Calculated properties

| compound | space group | system | theory | remark | result |
|---|---|---|---|---|---|
| hydroxylated anatase TiO2(001) surface (4.7 terminal OH/nm²) | - | surface Ti atom (bonded to 5 O, and to F of the adsorbate; 1.7 Å below the adsorbate-free surface's top heavy atom; one of 2 alike) beside intact adsorbed SiF4, 0.78 nm⁻² coverage | r²SCAN on r²SCAN+rVV10 geometries | the real surface's full reconstruction is left out | Ti Bader charge (ground state) 2.33 e; atoms-in-molecules (AIM) charge on Ti with the core vacancy present and its charge counted 2.14 e; initial-state ΔBE(Ti 2p3/2) range across like atoms (max − min) 0.14 eV |
| IrSi | Pnma | added Ti atom, having taken the site of one Ir, which it pushed off | r2SCAN | - | partial charge on titanium from Bader analysis 1.61 e; Ti magnetic moment 0 μ_B; defect relaxation volume 23.2 Å3; minimum Ti-Ir distance 2.55 Å; minimum Ti-Si distance 2.62 Å |
| monoclinic ZrO2(010) between TiN(001) electrodes with 5.5 more O per nm² | - | Ti atom (bonded to 5 N at 1.98 to 2.47 Å, 1 O at 2.02 Å and 1 F at 2.05 Å; bonded to the added F; 0.3 Å outside the electrode's outer plane) at interstitial F (2.1 Å into the monoclinic ZrO2(010) from the electrode's outer plane) in a stack | r2SCAN | one small model of the interface; includes a wider rearrangement of the stack | Ti Bader charge (ground state) 2.10 e |
| clean Ru(0001) | - | Ti atom (bonded to 4 O) of intact adsorbed Ti(OiPr)4, 0.63 nm⁻² coverage | r²SCAN on r²SCAN+rVV10 geometries | - | Ti Bader charge (ground state) 2.12 e; atoms-in-molecules (AIM) charge on Ti with the core vacancy present and its charge counted 1.77 e; screening electrons gained by the adsorbate with the core hole (Bader count, which overstates charge transfer) 1.13 |